DFT results

(202̄1) twin boundary of WC (WC structure) | RPBE (remark: not checked against measurements) | γGB: 2.501 J m⁻²
CHCHCHCH on the N/Ti-terminated (100) surface of TiN | RPBE//rev-vdW-DF2 (remark: the same calculation in rev-vdW-DF2 missed its lab check) | formation energy with CH₄(g) and H₂(g) as reference states: 6.64 eV
tetragonal BaTiO3 (P4mm), Mo on Ti's site | r2SCAN with HSE06 band edges + a polaron self-interaction correction (remark: the perfect host is probably unstable at 0 K; such peaks were too low in GaN) | peak photon energy emitted if hole capture by the +1 charge state is radiative: 1.59 eV
amorphous In-Ga-Zn oxide (In:Ga:Zn = 3:1:2), O atom (bonded to 1 In, 1 Ga and 1 Zn; 2.95 Å from the defect) at interstitial H (charge +1; as a hydroxyl; nearest metals Ga at 2.7 Å, In at 2.8 Å, In at 2.8 Å, In at 2.8 Å and Zn at 2.9 Å) | HSE06 on r2SCAN geometries (remark: such values missed their lab check; a learned potential made the glass; includes a lasting rearrangement of the glass) | ¹⁷O quadrupolar coupling constant C_Q: 5.33 MHz
gaseous InF, name: indium monofluoride | ωB97M-V without VV10//ωB97X-D3(BJ) (remark: not checked against measurements) | static electronic polarizability (αxx + αyy + αzz)/3: 6.19 Å³
a parallel bilayer of MoSe2 on WSe2 in AbA CaC stacking, sites lettered from the bottom, anions in capitals, strained to a common lattice, doped by two symmetric gates, carriers at 300 K, atoms held fixed | rev-vdW-DF2 with spin-orbit coupling (remark: not checked against measurements) | fraction of the doped electrons in layer 1 from the bottom at n = 0.3×10¹³ cm⁻²: 0.26 | fraction of the doped electrons in layer 2 from the bottom at n = 0.3×10¹³ cm⁻²: 0.74 | fraction of the doped electrons in layer 1 from the bottom at n = 1×10¹³ cm⁻²: 0.27 | fraction of the doped electrons in layer 2 from the bottom at n = 1×10¹³ cm⁻²: 0.73 | fraction of the doped electrons in layer 1 from the bottom at n = 3×10¹³ cm⁻²: 0.31 | fraction of the doped electrons in layer 2 from the bottom at n = 3×10¹³ cm⁻²: 0.69
WC-type TaN, Vac(Ta) defect | RPBE (remark: not checked against measurements) | relaxation volume: -3.6 Å³ | defect-induced magnetic moment change ΔM: 1.2 μB | rate of change of formation energy with (001) in-plane biaxial tensile strain: -34 meV/% | slope of defect formation energy vs. axial tensile strain, uniaxial stress in the [100] direction: -12 meV/%
(0001) face of ruthenium with 25% of its hcp hollows filled by oxygen in a 2×2 superstructure, C atom (in C3H7ClSi; bonded to 2 H and 2 C) of reacted Si(nPr)Cl3 (split into C3H7ClSi (on O and Ru) and 2 × Cl (on Ru)), coverage 0.99 × 10¹⁴ cm⁻² | PBEsol ΔSCF on r2SCAN+rVV10 geometries (remark: not checked against measurements; other products may be lower) | core-level C 1s binding-energy shift (relative to C bonded to 2 H and 2 C in gaseous Si(nPr)Cl3, after adding the adsorbate-free surface's work function): -1.31 eV
scandium-doped zinc blende AlN, 4.17 at.% on the cation sublattice, zero external stress, random alloy modelled by one Al₄₆Sc₂N₄₈ SQS | r²SCAN (remark: not checked against measurements) | relative energy (wurtzite phase = 0): 54.5 meV per formula unit
single gas-phase pair of neutral Sr and Ba atoms, minimum-energy electronic state among those found | scalar-relativistic r2SCAN | energy of the next electron configuration found above the lowest at 2 Å separation: 0.34 eV | energy of the next electron configuration found above the lowest at 2.2 Å separation: 0.64 eV | energy of the next electron configuration found above the lowest at 2.4 Å separation: 0.67 eV | energy of the next electron configuration found above the lowest at 2.6 Å separation: 0.51 eV | energy of the next electron configuration found above the lowest at 2.8 Å separation: 0.45 eV | energy of the next electron configuration found above the lowest at 3 Å separation: 0.43 eV
monolayer MoSSe (Se-Mo-S from bottom to top) on monolayer MoSe₂ with AbA BcB stacking, site letters run upward, cations lowercase and anions uppercase, layers constrained to equal in-plane lattice constants | LDA (remark: not checked against measurements) | calculated energy band gap: 1.1 eV
the reaction CH3OH* → CH3* + OH* on δ-Ni2Si(100) | non-spin-polarized r2SCAN+rVV10//rev-vdW-DF2 in VASP (remark: the same calculation in rev-vdW-DF2 missed its lab check; these minima needn't be the lowest) | forward barrier height from the neighboring reactant-side minimum to the saddle point: 1.384 eV | reverse activation energy relative to the adjacent product-side local minimum: 1.043 eV
2H-AlN, Se(N) defect, q = -1 | HSE06 (partly with r2SCAN force constants) + T-matrix (remark: not checked against measurements; the defect's scattering is probably a little low; a weak resonance can come from the cell's size) | frequency of resonant phonon scattering: 4.2 THz
abstraction reaction SiH(CH₃)₃ + H → SiH(CH₂)(CH₃)₂ + H₂ in the gas phase | r2SCAN-D4//ωB97X-D3(BJ) | reaction enthalpy ΔHr (298 K): -23.7 kJ mol⁻¹
reaction of ScCl₃ with HCOOH to form Sc(HCOO)Cl₂ and HCl in the gas phase | PW6B95-D3(BJ)//ωB97X-D3(BJ) (remark: the same calculation in ωB97M-V missed its lab check on transition metals' reaction enthalpies) | reaction enthalpy ΔHr (298 K): -54.8 kJ mol⁻¹
transition state of the gas-phase reaction Hf(CH3)2Cp2 + SiCl(OSiH3)3 → Hf(CH3)Cp2Cl + Si(CH3)(OSiH3)3, singlet path; second reactant: a molecular model of a chloride; surface modeled: silica | ωB97X-D3(BJ) | absolute frequency of the imaginary mode: 37 1/cm | Hirshfeld fragment charge (first reactant): 0.46 e
single gas-phase pair of neutral Rb and W atoms, lowest electronic state found, positive when W carries the partial positive charge | scalar-relativistic r2SCAN | μ at 2.4 Å separation: -6.60 D | μ at 2.6 Å separation: -6.98 D | μ at 2.8 Å separation: -7.34 D
the gas-phase dissociative ionization e⁻ + LaHEt2 → LaEt2⁺ + H + 2 e⁻ | CCSD(T)//ωB97X-D3(BJ) (remark: not checked against measurements) | thermochemical threshold Eth(0 K): 7.63 eV
gaseous GeCp, name: (cyclopentadienyl)germanium | ωB97M-V//ωB97X-D3(BJ) (remark: not checked against measurements) | first adiabatic ionization energy: 4.95 eV
hexagonal La2O3 (P-3m1), interstitial Mo | r²SCAN (remark: the spin is unsure; a lower state may be missing) | Mo site-projected magnetic moment inside the PAW augmentation sphere, defect charge +4: 1.48 μB | Mo site-projected magnetic moment inside the PAW augmentation sphere, defect charge +3: 2.28 μB | Mo site-projected magnetic moment inside the PAW augmentation sphere, defect charge +1: 0.79 μB
gaseous SiF2Cl, name: chlorodifluorosilyl radical | binary-encounter-Bethe (BEB) theory on Hartree-Fock orbitals with an ωB97M-V threshold (remark: not checked against measurements) | energy of the electron-impact ionisation cross-section maximum: 89 eV
non-crystalline SiO₂ with 4.1 surface OH groups per square nanometer, reaction O-H* + GeH4 → O-GeH3* + H2, surface cell area 1.45 nm² | ωB97M-V//r2SCAN+rVV10 with a CCSD(T) cluster correction (remark: not checked against measurements; one patch of a glass that a learned potential made; the slab has a lower form) | energy of the adsorbed products relative to the separated reactants: -0.31 eV | overall reaction energy, separated reactants to separated products: -0.25 eV | byproduct desorption energy, E_des: 0.07 eV
Ni at the Ir(111)/TiN(111) coincidence interface with Ti-terminated TiN, areal solute density 1/1.02 nm⁻², commensurate 16:13 surface cells, θ = 13.9°, ε(TiN) = 0.8%, 0.8% | RPBE (remark: the same calculation in r2SCAN missed its lab check; an idealized interface, with no sites tried inside the TiN; the conductor would break within itself first) | change in Griffith work of interfacial separation per solute atom (Rice-Wang, negative if embrittling), solute on the TiN fracture surface: 0.10 eV
wurtzite AlN with Y on 8.33% of the cation sites, with the dopants confined to every second basal plane, stress-free, Al44Y4N48 cell, single domain | r2SCAN+rVV10 (remark: not checked against measurements) | C11: 358 GPa | C12: 141 GPa | C13: 113 GPa | C33: 342 GPa | C44: 107 GPa